First-principles data

the gas-phase dissociation Ag(Me-amd) → Ag + Me-amd, Me-amd: N,N'-dimethylacetamidinato by B2GP-PLYP-D3(BJ)//ωB97X-D3(BJ) (remark: not checked against measurements) -> bond dissociation energy (BDE) at 0 K 2.03 eV
the gas-phase dissociation SnF3I → SnF2I + F by CCSD(T)//ωB97X-D3(BJ) (remark: not checked against measurements) -> bond dissociation energy (BDE) at 0 K 4.65 eV